Simulation summary

| Formula | Symmetry | Case | Functional | Remark | Result | measured |
|---|---|---|---|---|---|---|
| TiTa2Mo3 | P4/mmm | - | EAM (force field) | without LO-TO splitting | top optical phonon 245 cm-1 | - |
| Mg5ZnO6 | P-4m2 | - | HSE | - | calculated band gap 3.92 eV | - |
| Co3N (tricobalt nitride) | P6_322 | -2.25% isotropic strain within the (11-20) plane | HSE | doubtful: the cell isn't fully relaxed | density of states within about 0.2 eV of the Fermi level 0.276 states/eV per atom; spin polarisation near the Fermi level -21.49 %; largest spin moment on one atom 2.229 μB; energy relative to the unstrained cell 26.50 meV/atom; mean in-plane stress, positive in tension -3.145 GPa | - |
| Al5NAs2PSb | Cm | - | GGA-PBEsol | - | calculated band gap 0.00 eV | - |
| AgGaGeSe4 | I-4 | - | PET-OMat-S (machine-learned potential) | - | lowest optical phonon at the zone centre (negative if imaginary) 45.89 cm⁻¹; mean lattice thermal conductivity at 300 K 2.135 W/(m K); lattice thermal conductivity across the c axis at 300 K 2.035 W/(m K); lattice thermal conductivity along the c axis at 300 K 2.333 W/(m K); mean lattice thermal conductivity at 300 K with a single isotope of each element 2.150 W/(m K) | - |
| B7P2As3Sb2 | R3m | - | r²SCAN | without LO-TO splitting | top optical phonon 779 cm-1 | - |
| Ni2B (dinickel boride) | I4/mcm | ε_[001] = +2.4%, uniaxial | HISS | - | calculated band gap 0.00 eV | unstrained Ni2B (I4/mcm): band gap 0 eV (metallic, no gap) |
| LuRhF6 | R-3 | - | HSE | doubtful: it relaxed to a cell whose proportions differ from the given one's by over 8% | energy of formation -3.02 eV/atom | - |